| Crystal | Method | Remark | Result |
|---|---|---|---|
| cubic SmRh(110)/cubic gadolinium titanate (110) interface | r2SCAN+rVV10 | this method failed a lab check: work of separation | work of separation 1.56 J/m² |
| tetragonal magnesium hydride (100)/orthorhombic gadolinium orthogallate (100) interface | r2SCAN+rVV10 | - | work of separation 1.91 J/m²; shortest distance across 1.75 Å; interface dipole 0.17 eV |
| iridium(001) in contact with B-ended rhenium diboride-type rhenium diboride (0001) | r2SCAN+rVV10 | the interface didn't stay intact | work of separation 4.91 J/m²; work of adhesion (at most twice the metal's surface energy) 4.91 J/m²; contact angle 68 degrees; spacing -0.04 Å |
| tetragonal AlInAs2(100) [zincblende (110)]/trigonal lanthanum oxyselenide (01-11) junction | r2SCAN+rVV10 with HSE06 band edges | - | valence offset (film less substrate) 1.62 eV; conduction offset (film less substrate) -0.25 eV |